At the r²SCAN level, monoclinic PbCd2SeTe2 [Cm, no. 8] (-1.5% uniaxial strain along [010]) shows an a-axis lattice constant of 15.47 angstrom, a b lattice parameter of 4.471 angstrom, a lattice constant c of 6.700 angstrom, a calculated density of 5.860 g/cc, a mean distance to the closest neighbouring atom of 2.779 angstrom and a shortest bond length from Te to its first coordination sphere of 2.834 angstrom.

According to r²SCAN, monoclinic Au2Al [C2/m, no. 12] has an a-axis lattice constant of 10.14 angstrom, a b lattice parameter of 3.422 angstrom, a lattice constant c of 6.313 angstrom, a calculated density of 13.62 g/cc, a mean distance to the closest neighbouring atom of 2.563 angstrom and a lattice angle β of the conventional cell of 110.4 deg.

At the HSE06 level, monoclinic Cu2HgSiSeS2Te [Cm, no. 8] (-1.5% uniaxial strain along [100]) shows an a-axis lattice constant of 8.053 angstrom, a b lattice parameter of 8.059 angstrom, a lattice constant c of 6.762 angstrom, a calculated density of 5.824 g/cc, a mean distance to the closest neighbouring atom of 2.312 angstrom and a shortest bond length from Se to its first coordination sphere of 2.291 angstrom.

At the r²SCAN level, rhombohedral ordered Hg0.75Zn0.25Se [R3m, no. 160] (-1% biaxial strain in the (11-20) plane) shows an a-axis lattice constant of 4.249 angstrom, a lattice constant c of 41.79 angstrom, a calculated density of 7.419 g/cc, a mean distance to the closest neighbouring atom of 2.577 angstrom, a shortest bond length from Hg to its first coordination sphere of 2.638 angstrom and a longest Hg bond length in the first coordination shell of 2.656 angstrom.

At the r²SCAN level, Hf2TiCoV4Ge4 [Amm2] (at 15 GPa) shows an a-axis lattice constant of 5.003 angstrom, a b lattice parameter of 5.004 angstrom, a lattice constant c of 13.69 angstrom, a calculated density of 9.286 g/cc, a mean distance to the closest neighbouring atom of 2.519 angstrom and a shortest bond length from Hf to its first coordination sphere of 2.553 angstrom.

According to r²SCAN, rhombohedral NbGaF6 [R-3, no. 148] has an a-axis lattice constant of 6.326 angstrom, a lattice constant c of 15.68 angstrom, a calculated density of 2.536 g/cc and a mean distance to the closest neighbouring atom of 1.995 angstrom.

At the r²SCAN level, orthorhombic ordered AlSnSe1.5S0.5 [Fmm2, no. 42] shows an a-axis lattice constant of 6.204 angstrom, a b lattice parameter of 11.17 angstrom, a lattice constant c of 11.90 angstrom, a calculated density of 4.513 g/cc, a mean distance to the closest neighbouring atom of 2.511 angstrom and a shortest bond length from Se to its first coordination sphere of 2.409 angstrom.

At the r²SCAN level, orthorhombic Sr2PdPtSn6 [Amm2, no. 38] shows an a-axis lattice constant of 6.872 angstrom, a b lattice parameter of 6.845 angstrom, a lattice constant c of 11.19 angstrom, a calculated density of 7.505 g/cc and a mean distance to the closest neighbouring atom of 2.824 angstrom.